First-principles data

## monoclinic HfO<sub>2</sub>, (Li<sub>i</sub>–Ti<sub>Hf</sub>) defect complex, charge -1, spin 1, about C1 symmetry, nucleus: Ti with 7 O at 2.09 to 2.38 Å and 1 Li at 2.31 Å, part of the defect and with the most spin
DD-PBE0 on HSE06 geometries results
remark: transition-metal guests' couplings missed their lab check; the orbital term is left out, and may be large
⁴⁷Ti anisotropic hyperfine coupling b (A∥ = a + 2b): -3.33 MHz